1. NaPuH2Br8 (P-1): r2SCAN+rVV10 mean Bader charge (Na) 0.87 e, mean Bader charge (Pu) 2.04 e, mean Bader charge (H) 0.19 e, mean Bader charge (Br) -0.41 e
2. SrLa3Au4 (P4/mmm): DFT (r2SCAN) mean Bader charge (Sr) 1.35 e, mean Bader charge (La) 1.50 e, mean Bader charge (Au) -1.46 e
3. Ti2VC2 (C2/m): DFT (r2SCAN) mean Bader charge (Ti) 1.55 e, mean Bader charge (V) 0.86 e, mean Bader charge (C) -1.98 e
4. La2YScBi4 (P2/m): r2SCAN+rVV10 mean Bader charge (La) 1.53 e, mean Bader charge (Y) 1.69 e, mean Bader charge (Sc) 1.57 e, mean Bader charge (Bi) -1.58 e